compound & symmetry & case & method & remark & result \\
\hline
α-titanium & - & substitutional In impurity (InTi) & PBEsol & this method missed its lab check & formation energy relative to the unstrained crystal at -1.5% hydrostatic volume strain 44 meV; formation energy relative to the unstrained crystal at +1.5% hydrostatic volume strain -42 meV; ΔE$_f$ at -2% biaxial strain in the (001) plane 20 meV; ΔE$_f$ at +2% biaxial strain in the (001) plane 8 meV; ΔE^f (σ ∥ [100], ε = -1%) 1 meV; ΔE^f (σ ∥ [100], ε = +1%) 1 meV \\
(2×2)-O_hcp/Ru(0001) at θ_O = 0.25 & - & surface Ru atom (bonded to 9 Ru, and to Ge of the adsorbate; 1.2 Å below the adsorbate-free surface's top heavy atom) beside reacted GeCl4 (split into Cl2Ge (on O and Ru) and 2 × Cl (on Ru)), coverage 0.99 per nm² & PBEsol ΔSCF on r2SCAN+rVV10 geometries & its lab check passed, but had no case like this; other products may be lower & binding energy E$_b$ of the ruthenium 3d5/2 level with respect to the Fermi energy after calibration to one experimental line 279.76 eV; Ru 3d5/2 binding energy shift relative to the substrate peak -0.23 eV \\
reaction Cu(P(CH3)3)(Cp)* → Cu(P(CH3)3)* + (Cp)* on Al-terminated θ-CuAl2(001) & - & - & RPBE//rev-vdW-DF2 & the saddle has no imaginary mode on a rigid slab & forward activation barrier from the adsorbed reactant 0.01 eV; transition-state energy referenced to the vapor-phase reactant -0.46 eV \\
zinc-blende GaAs & F-43m & F on As's site, charge +1, spin 1/2, about Cs symmetry, nucleus: Ga with 4 As at 2.45 to 2.47 Å, 4.06 Å from the atom with the most spin & DD-PBE0 on HSE06 geometries & this charge is never the stable one & net unpaired spin inside the atomic Voronoi polyhedron 0.021 electrons \\
hydroxylated α-cristobalite SiO$_2$(101) (single silanols, 4.9 OH/nm²) & - & C atom (in a molecule with no bond to the surface; bonded to 2 C and N) of intact adsorbed aniline, coverage 0.61 per nm² & PBEsol ΔSCF on r2SCAN+rVV10 geometries & not checked against measurements & C 1s core-electron binding energy shift (ΔCEBE) relative to C bonded to N and 2 C in an isolated aniline molecule 0.17 eV \\
the aqueous cleavage of the Si-N bond of Si(NHSiH3)2F-NHSiH3 (a cluster model of silicon nitride) by NH2OH (by its O) & - & 3 further explicit waters, etchant at 1 mol/L, associative path & ωB97M-V/C-PCM//B3LYP-D4 & this method missed its lab check; ωB97M-V's Si-N barriers are far below those from measured etch rates & free energy of activation ΔG$_{act}$ (25 °C, max. rise from reactants or any prior minimum) 75.1 kJ mol⁻¹; log10 of the Eyring rate constant per bond (s⁻¹) at 25 °C and 1 M etchant -0.4 \\
amorphous In-Ga-O with In:Ga = 1:5 & - & O atom (bonded to 1 In and 2 Ga; 3.31 Å from the defect) at an O vacancy holding one H (charge -1; as H on metal; the missing O was bonded to 3 Ga; nearest metals Ga at 1.6 Å, In at 1.8 Å, Ga at 2.1 Å, Ga at 3.1 Å and Ga at 3.4 Å) & HSE06 on r2SCAN geometries & such values missed their lab check; a learned potential made the glass; metals trap two of the electrons, and in HSE06 such forms are almost never as stable as charge +1 & nuclear quadrupole coupling constant C_Q of ¹⁷O 5.11 MHz \\
CH$_2$C* dissociation into CH$_2$* and C* on the Si-terminated TaSi$_2$(10$\bar{1}$2) surface & - & - & rev-vdW-DF2 & this method missed its lab check & forward activation barrier from the adsorbed reactant 1.12 eV \\
monoclinic P21/c ZrO$_2$ with 6.25% Ge substitution on the cation sublattice and 1.56% uncompensated vacancies on the O sublattice & - & stress-free, one quasi-random Zr30Ge2O63 cell & r2SCAN+rVV10 & - & mean net Bader charge of Ge 1.95 e; mean net Bader charge of Zr 2.68 e; mean net Bader charge of O -1.34 e \\
the reactant complex of the gas-phase reaction MoCl5 + cyclo[NHSiH2NHSiH2] → Mo(cyclo[NSiH2NHSiH2])Cl4 + HCl & - & doublet; second reactant: a molecular model of a silazane ring of two Si; surface modeled: silicon nitride & r2SCAN-D4//ωB97X-D3(BJ) & not checked against measurements; a structure keeps a stray imaginary mode & enthalpy change from the free reactants at 298 K -82.7 kJ mol⁻¹ \\
post-reaction complex for the gas-phase silyl transfer TiF$_4$ + SiH$_2$Cl$_2$ → Ti(SiHCl$_2$)F$_3$ + HF & - & singlet & ωB97X-D3(BJ) & - & r(Ti–F) of the scissile bond 2.25 Å; Mayer bond order (MBO) of the Ti–F bond cleaved during the reaction 0.26; r(H–Si) of the scissile bond 2.70 Å; Mayer bond order (MBO) of the H–Si bond cleaved during the reaction 0.00; d(Ti–Si) for the bond formed by the reaction 2.57 Å; Mayer bond order of the Ti–Si bond formed in the reaction 0.91 \\
gas-phase dissociative ionization e⁻ + ZnCl2(NCMe) → ZnCl(NCMe) + Cl⁺ + 2 e⁻ & - & NCMe: acetonitrile & B2GP-PLYP-D3(BJ)//ωB97X-D3(BJ) & not checked against measurements & reaction threshold energy from thermochemistry at 0 K 17.45 eV \\
clean NiSi(010) (Pnma setting, b the shortest axis) & - & surface Ni atom (bonded to 5 Si, and to Hf of the adsorbate; 0.2 Å below the adsorbate-free surface's top heavy atom) beside intact adsorbed HfCl4, coverage 0.89 per nm² & r2SCAN on r2SCAN+rVV10 geometries & the thin slab distorts; the surface is metastable, as it has a lower form & ground-state QTAIM charge of Ni -0.65 e; Bader charge of Ni with the core hole (hole charge included) -0.29 e \\
bixbyite-structure In$_2$O$_3$(111) surface hydroxylated with 3.4 bridge-bonded OH per nm² & - & reaction OH* + CF3COOH → O2CCF3* + H2O (surface group's replacement), 1.78 nm² cell & r2SCAN+rVV10 & the product isn't quite the equation's & ΔE$_{ZPE}$ of the overall reaction, from separated reactants to separated products -0.08 eV \\
CoSi$_2$ (cobalt disilicide) & Fm$\bar{3}$m & freestanding 1.12 nm thick membrane with (111) surface orientation, made, 11 atomic layers, both faces Si-terminated and cut 1.53 Å above the next Si layer, 300 K, current along [1-21] & PBEsol on rescaled r2SCAN geometries & not checked against measurements & ballistic conductance per unit width at E − E$_F$ = -0.2 eV 11.9 G₀/nm; ballistic conductance per unit width at E − E$_F$ = -0.1 eV 10.8 G₀/nm; ballistic conductance per unit width at E − E$_F$ = +0.1 eV 10.7 G₀/nm; ballistic conductance per unit width at E − E$_F$ = +0.2 eV 10.5 G₀/nm \\
zincblende gallium phosphide & - & - & HSE06 & - & P self-force constant (same in all directions) 13.5 eV/Å² \\
single O vacancy in the near-interface region of an amorphous Al$_2$O$_3$/($\bar{2}$01)-oriented β-Ga$_2$O$_3$ structure & - & 6.0 Å into the β-Ga2O3 from interface 1, total charge 0, reaction: the O vacancy + H2 → 2 H on its cations & HISS & one path at one site in one model; the H2 is bound to the site; not checked against measurements & energy of the transition state with respect to the neutral site plus free H$_2$ 2.78 eV; energy change from the isolated neutral site and gaseous H$_2$ to the final state 0.65 eV \\
reaction Rh(acac)3(g) + 24 H2O(g) → Rh(s) + 15 CO2(g) + 69/2 H2(g) & - & acac: acetylacetonate & r2SCAN+rVV10//rev-vdW-DF2 & this method missed its lab check, putting depositions too far uphill & reaction energy from total electronic energies 16.23 eV; reaction Gibbs energy at 200 °C with all gaseous species at partial pressures of 1 bar -3.25 eV; reaction Gibbs energy at 300 °C with all gaseous species at partial pressures of 1 bar -6.00 eV; reaction Gibbs energy at 400 °C with all gaseous species at partial pressures of 1 bar -8.82 eV \\
AlP & F-43m & coherent twin boundary on (111), a rotation twin & r2SCAN with an RPA correction & not checked against measurements & fault energy per unit area 12.2 mJ/m² \\
In(C$_9$H$_6$NO)(H$_2$O)$_4$²⁺ (aq) & - & octahedral, singlet, ligand bound by 1 phenolic O and 1 ring N; ligand, in any protonation state: 8-hydroxyquinolinate & B3LYP-D4/C-PCM with no outer waters & a structure keeps a stray imaginary mode & highest harmonic vibrational frequency 3804 cm-1 \\
5-atom Co cluster on the clean buckled-dimer Si(100)-p(2×2) surface & - & lowest heaped or upright form & r2SCAN+rVV10 & an atom lies within the surface; its magnetic state differs between methods & smallest Co-Co separation within the cluster 2.32 Å; minimum distance to surface Si atoms 2.18 Å; sum of the Hirshfeld spin moments of the cluster atoms 6.0 μB; cluster–substrate binding energy excluding the relaxation of the detached cluster (positive = bound) 13.37 eV \\
beta-silicon nitride & - & substitutional Bi impurity at the Si site (BiSi), net spin 0 μB at charge -1 and 1 μB at charge -2 & HSE06 & it has rearranged away from the named sites & mass-weighted displacement ΔQ between charge states -1 and -2 2.93 amu^½ Å; largest single-atom relaxation between charge states -1 and -2 0.18 Å \\
the gas-phase reaction InMe2(NHMe) → InHMe2 + HN=CH2 & - & - & transition-state theory on CCSD(T)//PBE0-D3(BJ) & not checked against measurements & log10 of the first-order rate coefficient at the high-pressure limit, in s⁻¹, at 200 °C -3.4; log10 of the first-order rate coefficient at the high-pressure limit, in s⁻¹, at 300 °C -0.6; log10 of the first-order rate coefficient at the high-pressure limit, in s⁻¹, at 400 °C 1.4 \\
reaction H$_2$O$_2$ + Zr(OH)$_3$(NHZrF$_3$) → ZrF$_3$(OOH) + Zr(OH)$_3$(NH$_2$) in aqueous solution & - & undissociated molecules at 1 mol/L in pure water, no explicit solvent & ωB97M-V/C-PCM//B3LYP-D4 & checked against only a few measurements & free-energy change ΔG from reactants to products at 25 °C -50.0 kJ mol⁻¹ \\